DFT results

FeBiO4 [Cmmm], neutral Bi vacancy, 24-atom cell, from the pure elements by DFT-HSE06 (remark: doubtful: it includes the strain energy of another functional's geometry) => energy of formation 10.46 eV
intermetallic CaLa2Zn [P4/mmm], neutral lanthanum interstitial (La_i), 32-atom host supercell, chemical potentials taken from the elemental phases by r2SCAN+D3(BJ) (remark: doubtful) => energy of formation 1.28 eV